compound & space group & system & theory & remark & heat of solution of bulk indium at the Ta-rich limit [eV] & heat of solution of bulk indium at the N-rich limit [eV] \\
\hline
Ta2N & P-31m & In on Ta's site, rich limits set by the pure elements or spontaneous vacancies, ignoring other compounds & PBEsol on r2SCAN geometries & not checked against measurements & 3.30 & 1.71 \\